Calculated properties

compound & space group & theory & remark & enthalpy of formation [eV atom⁻¹] \\
\hline
hexagonal Y$_4$InGaN$_2$ & P$\bar{6}$m2 & MS0 & - & -1.1 \\
rhombohedral Hf$_2$ReMn$_3$ & R$\bar{3}$m & optPBE-vdW & - & -0.3 \\
monoclinic C$_3$H$_6$WN$_2$O$_6$ & P2$_1$/m & rVV10 & - & -0.6 \\
trigonal CaTiN$_2$O$_8$ & P$\bar{3}$ & DFT (r2SCAN) & - & -1.3 \\
Pd5SnGe & P4/mmm & DFT (r2SCAN) & - & -0.5 \\
hexagonal LuHI$_2$ & P6$_3$/mmc & vdW-DF & - & -1.4 \\
monoclinic Li$_3$UO$_4$ & P2/c & mBEEF & doubtful: it includes the strain energy of another functional's geometry & -2.7 \\
monoclinic SSb$_{2}$SeTe & C2/m & rev-vdW-DF2 & - & -0.3 \\
rhombohedral SrB$_2$PbS$_6$ & R$\bar{3}$ & DFT (r2SCAN) & - & -0.7 \\
monoclinic Mg$_2$P$_2$O$_7$ & P2$_1$/c & DFT-PBEsol & - & -2.7 \\
tetragonal Li$_8$Hg & I4/mmm & AM05 & - & -0.1 \\
monoclinic ScCuV$_2$O$_7$ & C2 & DFT (r2SCAN) & - & -2.6 \\